According to HSE12, VInBaF6 (P3m1, No. 156) (120° spiral magnetic order) has a largest single-site spin moment (m_max) of 1.539 μB and a total energy difference ΔE relative to the FM-initialised state of 0.274 meV per V atom.